{"formula": "gallium uranium bromide (Ga₂UBr₈)", "sg": "C2/m", "xc": "r2SCAN+rVV10", "heat of formation [eV/atom]": -1.16}
{"formula": "strontium nickel oxide (Sr₉Ni₇O₂₁)", "sg": "P1", "xc": "r2SCAN+U", "Ni–O nearest-neighbor distance [Å]": 1.81, "Sr–O nearest-neighbor distance [Å]": 2.38}
{"formula": "intermetallic Sc₂Zn₅Ga", "sg": "Cmcm", "xc": "r2SCAN", "energy width ΔE of the hyperbolic window [eV]": 0.00, "mean ε2 over 800–2500 nm (interband only, no Drude term)": 45}
{"formula": "intermetallic Y₂TiPt₉", "sg": "P4/mmm", "xc": "r2SCAN", "nearest-neighbour Pt–Pt distance [Å]": 2.74, "Ti–Pt nearest-neighbor distance [Å]": 2.74, "Y–Pt nearest-neighbor distance [Å]": 2.86}
{"formula": "KNb₄O₅F", "sg": "P4/mmm", "xc": "r2SCAN", "electric field gradient Vzz at K [×10²¹ V/m²]": -1.07, "η of the EFG at K": 0.00, "magnitude of the K quadrupole coupling constant [MHz]": 1.56, "position of the highest-frequency peak in the potassium NQR spectrum [MHz]": 0.779, "electric field gradient Vzz at F [×10²¹ V/m²]": 8.48, "η of the EFG at F": 0.00}
{"formula": "Cs₄BiSbCl₁₂", "sg": "I4₁/amd", "case": "antimony-121 Mössbauer spectra", "xc": "r2SCAN+rVV10", "δ(Sb) relative to InSb [mm/s]": 4.23, "Mössbauer quadrupole coupling of antimony [mm/s]": -0.22, "electric field gradient Vzz at Sb [×10²¹ V/m²]": 0.49, "η of the EFG at Sb": 0.00}
{"formula": "intermetallic Sr₃Sc₂Bi₄", "sg": "C2/m", "xc": "r2SCAN+rVV10", "volume per atom [A^3/atom]": 35.1}
{"formula": "Ca2AgCuF8", "sg": "P-1", "xc": "r2SCAN+U", "electric field gradient Vzz at Cu [×10²¹ V/m²]": -17.1, "η of the EFG at Cu": 0.15, "magnitude of the Cu quadrupole coupling constant [MHz]": 90.8, "position of the highest-frequency peak in the copper NQR spectrum [MHz]": 45.6}
{"formula": "TaMnCo4", "sg": "F-43m", "xc": "r2SCAN", "mean atoms-in-molecules (AIM) charge on Ta [e]": 1.15, "mean atoms-in-molecules (AIM) charge on Mn [e]": 0.50, "mean atoms-in-molecules (AIM) charge on Co [e]": -0.41}
{"formula": "thallium promethium dysprosium selenide (Tl₃PmDy₂Se₆)", "sg": "C2/m", "xc": "HSE06", "remark": "4f levels left out", "calculated direct band gap [eV]": 2.18, "calculated E_gap with SO coupling [eV]": 1.66, "calculated minimum vertical band gap in the presence of SOC [eV]": 1.99}
{"formula": "Li₂Sn(OH)₆·2H₂O", "sg": "P2₁/c", "xc": "r2SCAN", "bulk modulus [GPa]": 36}
{"formula": "InCmS₃", "sg": "Pmc2₁", "xc": "r2SCAN", "volume per atom [A^3/atom]": 23.4}